crystal  symmetry  system  method  remark  result
La2ZrO5 (lanthanum zirconium oxide)  #62  (101)-oriented surface  r²SCAN+rVV10  -  surface energy 1.12 J/m²
AcGaO3 (actinium gallium oxide)  #221  (210)-oriented surface  DFT-r2SCAN  -  surface energy 1.37 J/m²
Ga2Si2O7  #15  -  DFT-HSE06  -  calculated least direct gap 5.94 eV; calculated band gap with spin-orbit coupling 5.94 eV; density 4.18 g/cm³; energy above competing phases 36 meV/atom
Mn-Co compound MnCo5  #65  -  DFT-r2SCAN  -  magnetic moment 2.08 μB per atom
V6PdGe (vanadium palladium germanide)  #200  -  DFT-r2SCAN  -  volume 13.7 Å³ per atom
Fe3Ga4Si  P-1  -  DFT-r2SCAN  -  calculated band gap 0.00 eV
Zr-Ti-Ga compound ZrTi2Ga5  #139  -  r²SCAN+rVV10  -  volume 16.1 Å³ per atom
Zr-Sn compound Zr5Sn4  #193  -  r²SCAN+rVV10  -  shear modulus 71 GPa; Young's modulus 177 GPa
Ca2ZrO4 (calcium zirconium oxide)  #55  Co at an interstitial site (Co(i))  r²SCAN, against HSE06's band edges  -  defect's donor level, below the conduction-band bottom 1.59 eV; defect's acceptor level, above the valence-band top 4.63 eV; defect's deepest level, from the nearer band edge 2.57 eV
Rh15Te16 (rhodium telluride)  #10  -  DFT-r2SCAN  -  shear modulus 39 GPa; Young's modulus 106 GPa
U2Co3Al  P63/mmc  -  DFT-r2SCAN  -  largest atomic moment 1.21 μB; magnetisation 0.00 T; size of the spin polarisation at Fermi level 0.00 %; lead of parallel spins over the best other order -9 meV per magnetic atom
GeV2O6  #136  -  DFT-HSE06  -  calculated band gap 2.71 eV
PbSe2 (lead selenide)  #140  -  r²SCAN+rVV10  -  volume 26.8 Å³ per atom
Zr2HgN  P63/mmc  (10-11) surface  DFT-r2SCAN  -  surface energy 1.67 J/m²
kagome-staircase V2Mn3O8  -  -  r²SCAN+U  -  density 4.24 g/cm³; energy above competing phases -18 meV/atom
CaCdO2 (calcium cadmium oxide)  #166  -  DFT-r2SCAN  -  density 5.75 g/cm³; energy above competing phases 1 meV/atom; cohesive energy 4.45 eV/atom
Sr-Rh-Cu compound Sr2RhCu  #38  (001)-oriented surface, sites: 2  RPA, on RPBE's structures  -  adsorption energy of CO in the RPA -1.64 eV
Fe-Sn compound Fe3Sn4  #12  (20-1)-oriented surface  RPBE  -  adsorption energy of O by RPBE 0.32 eV; adsorption energy of C by RPBE 2.65 eV; adsorption energy of C less that of O by RPBE 2.34 eV
SnZn2SiN4  #7  -  an optimally tuned hybrid (PBE-based)  -  tuned share of exact exchange at short range 22.4 %; spread of the Wannier function that it's tuned on 1.45 Å²
AsS2  #5  -  DFT-HSE06  -  calculated band gap 2.23 eV
BaTiAs2O8  #12  -  r²SCAN+rVV10  -  elongation of the equilibrium shape 1.14; flatness of the equilibrium shape 1.263; share of the equilibrium shape on its main form of face 47 %; mean surface energy of the equilibrium shape 0.79 J/m²; formation energy of a 5 nm particle -2.235 eV per atom; sphericity of the equilibrium shape 0.89
Sc4GeSe3  #221  -  r²SCAN+rVV10  -  shear modulus 58 GPa; Young's modulus 143 GPa
Ga3VO6 (gallium vanadium oxide)  #206  -  r²SCAN+U  -  formation energy -2.22 eV per atom
Sr2P2Se6  P21/c  -  DFT-r2SCAN  -  calculated band gap 2.60 eV
SrBa15O4F24  #8  -  PBE0  -  magnetic moment 0.00 μB per atom
LiNb7O12 (lithium niobium oxide)  #14  (010)-oriented surface  DFT-r2SCAN  -  adsorption energy of H2O on a metal or metalloid ion -1.16 eV; adsorption energy of NH3 on a metal or metalloid ion -1.36 eV; adsorption energy of H2O on a metal or metalloid ion less that of NH3 0.20 eV
Cs-Ag compound CsAg  #166  (0001)-oriented surface  DFT-r2SCAN  -  work function 1.93 eV
Cs2Hg2NiBr8 (cesium mercury nickel bromide)  #12  (11-1)-oriented surface  r²SCAN+rVV10  about 0.6 eV less on a face of like energy  semilocal electron affinity 4.32 eV; semilocal ionisation energy 5.28 eV
Ca2AlGe2 (calcium aluminum germanide)  #71  -  DFT-r2SCAN  -  density 3.67 g/cm³; cohesive energy 3.66 eV/atom; states at Fermi level 0.405 per eV per atom
Sn(SCN)F  Pnma  interstitial Al  r²SCAN+rVV10, against HSE06's band edges  -  defect's donor level, below the conduction-band bottom 1.70 eV; defect's acceptor level, above the valence-band top 2.30 eV; defect's deepest level, from the nearer band edge 1.72 eV
Sc-Mn-Al compound ScMn2Al5  #139  -  DFT-r2SCAN  -  shear modulus 83 GPa; Young's modulus 188 GPa
LaBN2  #2  -  DFT-r2SCAN  -  density 5.78 g/cm³; energy above competing phases -12 meV/atom; cohesive energy 6.49 eV/atom